Calculated properties

compound	case	method	remark	result
F/Si(100)-(2×1) (two F per dimer, one on each atom)	one impact of a neutral 25 eV Kr atom, impinging along the normal, aimed 0.1 Å from the highest Si, with the line 0.59 Å from an F atom 1.5 Å over the top and 0.10 Å from an Si atom in the top level, surface at 0 K, depths below the host's highest atom (above it negative)	r2SCAN molecular dynamics	one trajectory, not a mean	potential energy gain after 1.3 fs -0.01 eV; potential energy gain after 9.8 fs 0.13 eV; potential energy gain after 18.5 fs 1.54 eV; potential energy gain after 27.9 fs 5.66 eV; potential energy gain after 40.4 fs 2.61 eV; potential energy gain after 54.2 fs 4.83 eV
initially bare amorphous HfO2, then modified (added HCl: 7.5 per nm²)	recoil ejection of HfCl4 from the surface, kick along the outward normal to the group HfCl4 as a whole with ligands that it shared with its neighbours, which has 2 Hf-Cl and 2 Cl-Hf bonds to the surface and whose Hf lies 2.09 Å below the highest atom, 1.19 nm² cell at 0 K, one trajectory after a recoil of 4.046 eV	r2SCAN molecular dynamics	may be off, as the trajectory didn't conserve energy well; a learned potential made the glass	potential energy gain after 34.3 fs 0.76 eV; potential energy gain after 74.8 fs 1.40 eV; potential energy gain after 125.8 fs 2.02 eV; potential energy gain after 188.8 fs 2.44 eV; potential energy gain after 272.8 fs 2.87 eV; potential energy gain after 397.3 fs 2.46 eV
bare (0001) surface of β-Si$_3$N$_4$ in a reconstructed form	one impact of a neutral 50 eV Ar atom, 75° off-normal incidence, trajectory 1.55 Å from N 0.5 Å beneath the top and 1.64 Å from Si 0.9 Å beneath the top, 0 K substrate, depths referenced to the uppermost host atom, positive downward, negative above it	r2SCAN molecular dynamics	one trajectory, not a mean	potential energy gain after 0.8 fs -0.01 eV; potential energy gain after 5 fs 0.00 eV; potential energy gain after 9.2 fs -0.01 eV; potential energy gain after 13.4 fs -0.03 eV; potential energy gain after 17.6 fs -0.05 eV; potential energy gain after 21.7 fs -0.03 eV
Si$_{0.5}$Ge$_{0.5}$(100)-(2 × 1) with singly H-capped dimer atoms and 4.9 × 10¹⁴ cm⁻² of H replaced by Cl	recoil ejection of Cl from the surface, single trajectory, topmost Cl bonded to 1 surface Ge atom and given 3.997 eV of kinetic energy along the outward normal, 1.22 nm² supercell, T = 0 K	r2SCAN molecular dynamics	-	potential energy gain after 13.2 fs 0.96 eV; potential energy gain after 26.4 fs 1.89 eV; potential energy gain after 41.8 fs 2.56 eV; potential energy gain after 63.8 fs 3.06 eV; potential energy gain after 90.2 fs 3.32 eV